| compound | case | method | remark | result |
|---|---|---|---|---|
| substrate-free ZrO2 film 8 cation layers thick, cut parallel to the (-101) plane of the monoclinic P21/c crystal | 1 substitutional (NH)_O per 35 Å² of each surface | one-shot HSE06 on r2SCAN+rVV10 orbitals and geometries | not checked against measurements; sensitive to the arrangement of H; the k-mesh can miss a band edge | E_vac − E_VBM averaged over both surfaces 6.22 eV; electron affinity χ (two-surface average) 1.61 eV; calculated energy gap (counting any surface states) 4.6 eV |
| unsupported 7-cation-layer HfO2 (011) slab cleaved from the centrosymmetric orthorhombic Pbcn phase | orientation given in the axes of a 4.9 × 5.7 × 5.2 Å cell, both faces clean | r2SCAN+rVV10 | the same calculation in HSE06 missed its lab check; the k-mesh can miss a band edge | ionisation energy from the bulk band edge (mean of both faces) 7.97 eV |
| free-standing (100) slab of polar orthorhombic (Pca21) Hf0.5Zr0.5O2 with 4 cation layers | c-axis polarization, alternating hafnium and zirconium planes, uncovered surfaces | HSE06 on r2SCAN+rVV10 geometries | this method missed its lab check; it may have no barrier to the lower form; only metastable; the k-mesh can miss a band edge | ionization energy from the bulk VBM at the positive polar surface 8.53 eV; bulk-referenced ionization potential of the negatively polarized surface 8.57 eV |